DFT results

Crystal  Space group  Theory  Result
Ba<sub>2</sub>Pt<sub>4</sub>ZnSn<sub>3</sub>  No. 115  r2SCAN  ⟨q<sub>Bader</sub>⟩(Ba) 1.32 e; ⟨q<sub>Bader</sub>⟩(Pt) -1.16 e; ⟨q<sub>Bader</sub>⟩(Zn) 0.37 e; ⟨q<sub>Bader</sub>⟩(Sn) 0.54 e
Ta<sub>2</sub>W<sub>2</sub>O<sub>11</sub>  No. 5  r2SCAN  ⟨q<sub>Bader</sub>⟩(Ta) 2.98 e; ⟨q<sub>Bader</sub>⟩(W) 3.18 e; ⟨q<sub>Bader</sub>⟩(O) -1.12 e
Sr<sub>6</sub>BiFe(BO<sub>3</sub>)<sub>6</sub>  No. 148  r²SCAN+U  ⟨q<sub>Bader</sub>⟩(Sr) 1.66 e; ⟨q<sub>Bader</sub>⟩(Bi) 2.03 e; ⟨q<sub>Bader</sub>⟩(Fe) 1.98 e; ⟨q<sub>Bader</sub>⟩(B) 2.39 e; ⟨q<sub>Bader</sub>⟩(O) -1.57 e
K<sub>5</sub>TlBr<sub>6</sub>  No. 12  r²SCAN+rVV10  ⟨q<sub>Bader</sub>⟩(K) 0.84 e; ⟨q<sub>Bader</sub>⟩(Tl) 0.66 e; ⟨q<sub>Bader</sub>⟩(Br) -0.81 e
Na<sub>5</sub>SiP<sub>3</sub>  No. 14  r2SCAN  ⟨q<sub>Bader</sub>⟩(Na) 0.81 e; ⟨q<sub>Bader</sub>⟩(Si) 1.82 e; ⟨q<sub>Bader</sub>⟩(P) -1.96 e
Sr<sub>2</sub>Cu<sub>4</sub>GeSi<sub>3</sub>  No. 115  r2SCAN  ⟨q<sub>Bader</sub>⟩(Sr) 1.35 e; ⟨q<sub>Bader</sub>⟩(Cu) -0.34 e; ⟨q<sub>Bader</sub>⟩(Ge) -0.27 e; ⟨q<sub>Bader</sub>⟩(Si) -0.36 e
Fe2TiAl  P4/mmm  r2SCAN  ⟨q<sub>Bader</sub>⟩(Fe) -1.29 e; ⟨q<sub>Bader</sub>⟩(Ti) 1.23 e; ⟨q<sub>Bader</sub>⟩(Al) 1.35 e
Y<sub>2</sub>Pd<sub>3</sub>AgGa<sub>4</sub>  No. 115  r2SCAN  ⟨q<sub>Bader</sub>⟩(Y) 1.78 e; ⟨q<sub>Bader</sub>⟩(Pd) -1.13 e; ⟨q<sub>Bader</sub>⟩(Ag) -0.46 e; ⟨q<sub>Bader</sub>⟩(Ga) 0.07 e
PaV<sub>3</sub>O<sub>6</sub>  No. 146  r²SCAN+U  ⟨q<sub>Bader</sub>⟩(Pa) 2.80 e; ⟨q<sub>Bader</sub>⟩(V) 1.72 e; ⟨q<sub>Bader</sub>⟩(O) -1.33 e
MnIrAl<sub>2</sub>  No. 139  r2SCAN  ⟨q<sub>Bader</sub>⟩(Mn) 0.11 e; ⟨q<sub>Bader</sub>⟩(Ir) -3.98 e; ⟨q<sub>Bader</sub>⟩(Al) 1.93 e
LaMg<sub>2</sub>Ag<sub>2</sub>  No. 139  r2SCAN  ⟨q<sub>Bader</sub>⟩(La) 1.50 e; ⟨q<sub>Bader</sub>⟩(Mg) 1.32 e; ⟨q<sub>Bader</sub>⟩(Ag) -2.07 e
Li<sub>2</sub>Hg<sub>2</sub>TeO<sub>6</sub>  No. 12  r2SCAN  ⟨q<sub>Bader</sub>⟩(Li) 0.91 e; ⟨q<sub>Bader</sub>⟩(Hg) 0.99 e; ⟨q<sub>Bader</sub>⟩(Te) 3.33 e; ⟨q<sub>Bader</sub>⟩(O) -1.19 e
Sc<sub>6</sub>Ru<sub>5</sub>Al  No. 71  r2SCAN  ⟨q<sub>Bader</sub>⟩(Sc) 1.47 e; ⟨q<sub>Bader</sub>⟩(Ru) -1.65 e; ⟨q<sub>Bader</sub>⟩(Al) -0.58 e
LiRu<sub>2</sub>O<sub>4</sub>  No. 62  r2SCAN  ⟨q<sub>Bader</sub>⟩(Li) 0.92 e; ⟨q<sub>Bader</sub>⟩(Ru) 1.64 e; ⟨q<sub>Bader</sub>⟩(O) -1.05 e
Pd<sub>7</sub>Cu<sub>4</sub>Au  No. 164  r2SCAN  ⟨q<sub>Bader</sub>⟩(Pd) -0.12 e; ⟨q<sub>Bader</sub>⟩(Cu) 0.27 e; ⟨q<sub>Bader</sub>⟩(Au) -0.21 e
MnPd<sub>4</sub>Sn  No. 12  r2SCAN  ⟨q<sub>Bader</sub>⟩(Mn) 0.92 e; ⟨q<sub>Bader</sub>⟩(Pd) -0.41 e; ⟨q<sub>Bader</sub>⟩(Sn) 0.71 e
Cr<sub>2</sub>S<sub>2</sub>BrCl  No. 25  r²SCAN+rVV10  ⟨q<sub>Bader</sub>⟩(Cr) 1.46 e; ⟨q<sub>Bader</sub>⟩(S) -0.90 e; ⟨q<sub>Bader</sub>⟩(Br) -0.51 e; ⟨q<sub>Bader</sub>⟩(Cl) -0.60 e
CoAu<sub>2</sub>Zn<sub>5</sub>  No. 139  r2SCAN  ⟨q<sub>Bader</sub>⟩(Co) -0.03 e; ⟨q<sub>Bader</sub>⟩(Au) -0.63 e; ⟨q<sub>Bader</sub>⟩(Zn) 0.26 e
K<sub>3</sub>CeU<sub>2</sub>S<sub>6</sub>  No. 12  r²SCAN+rVV10  ⟨q<sub>Bader</sub>⟩(K) 0.80 e; ⟨q<sub>Bader</sub>⟩(Ce) 1.82 e; ⟨q<sub>Bader</sub>⟩(U) 1.94 e; ⟨q<sub>Bader</sub>⟩(S) -1.35 e
Fe<sub>3</sub>V<sub>2</sub>W(PO<sub>4</sub>)<sub>6</sub>  No. 146  r²SCAN+U  ⟨q<sub>Bader</sub>⟩(Fe) 2.05 e; ⟨q<sub>Bader</sub>⟩(V) 1.66 e; ⟨q<sub>Bader</sub>⟩(W) 2.98 e; ⟨q<sub>Bader</sub>⟩(P) 3.90 e; ⟨q<sub>Bader</sub>⟩(O) -1.49 e
Y<sub>4</sub>PtAu<sub>3</sub>  No. 25  r2SCAN  ⟨q<sub>Bader</sub>⟩(Y) 1.74 e; ⟨q<sub>Bader</sub>⟩(Pt) -1.90 e; ⟨q<sub>Bader</sub>⟩(Au) -1.69 e
YAlS<sub>3</sub>  No. 40  r²SCAN+rVV10  ⟨q<sub>Bader</sub>⟩(Y) 2.05 e; ⟨q<sub>Bader</sub>⟩(Al) 2.34 e; ⟨q<sub>Bader</sub>⟩(S) -1.46 e
rock-salt InP  No. 225  r2SCAN  ⟨q<sub>Bader</sub>⟩(In) 1.00 e; ⟨q<sub>Bader</sub>⟩(P) -1.00 e
ZrNiZnAl  No. 216  r2SCAN  ⟨q<sub>Bader</sub>⟩(Zr) 1.39 e; ⟨q<sub>Bader</sub>⟩(Ni) -1.38 e; ⟨q<sub>Bader</sub>⟩(Zn) -0.89 e; ⟨q<sub>Bader</sub>⟩(Al) 0.89 e
MnHfSb<sub>2</sub>O<sub>8</sub>  No. 65  r²SCAN+U  ⟨q<sub>Bader</sub>⟩(Mn) 1.60 e; ⟨q<sub>Bader</sub>⟩(Hf) 2.76 e; ⟨q<sub>Bader</sub>⟩(Sb) 3.06 e; ⟨q<sub>Bader</sub>⟩(O) -1.31 e
Ra<sub>3</sub>In<sub>2</sub>O<sub>5</sub>Br<sub>2</sub>  No. 139  r2SCAN  ⟨q<sub>Bader</sub>⟩(Ra) 1.59 e; ⟨q<sub>Bader</sub>⟩(In) 1.86 e; ⟨q<sub>Bader</sub>⟩(O) -1.39 e; ⟨q<sub>Bader</sub>⟩(Br) -0.78 e
Al2(CN2)3  R-3c  r2SCAN  ⟨q<sub>Bader</sub>⟩(Al) 2.56 e; ⟨q<sub>Bader</sub>⟩(C) 1.85 e; ⟨q<sub>Bader</sub>⟩(N) -1.78 e
RhPt<sub>2</sub>  No. 63  r2SCAN  ⟨q<sub>Bader</sub>⟩(Rh) 0.26 e; ⟨q<sub>Bader</sub>⟩(Pt) -0.13 e
PdAg<sub>2</sub>Au<sub>8</sub>  No. 12  r2SCAN  ⟨q<sub>Bader</sub>⟩(Pd) 0.08 e; ⟨q<sub>Bader</sub>⟩(Ag) 0.27 e; ⟨q<sub>Bader</sub>⟩(Au) -0.08 e
Gd6Co2Ga  Immm  r2SCAN  ⟨q<sub>Bader</sub>⟩(Gd) 0.88 e; ⟨q<sub>Bader</sub>⟩(Co) -1.66 e; ⟨q<sub>Bader</sub>⟩(Ga) -1.95 e
Cu<sub>2</sub>GaBS<sub>4</sub>  No. 82  r2SCAN  ⟨q<sub>Bader</sub>⟩(Cu) 0.53 e; ⟨q<sub>Bader</sub>⟩(Ga) 1.30 e; ⟨q<sub>Bader</sub>⟩(B) 1.59 e; ⟨q<sub>Bader</sub>⟩(S) -0.99 e
Hf<sub>4</sub>As<sub>3</sub>P  No. 164  r2SCAN  ⟨q<sub>Bader</sub>⟩(Hf) 1.71 e; ⟨q<sub>Bader</sub>⟩(As) -1.63 e; ⟨q<sub>Bader</sub>⟩(P) -1.95 e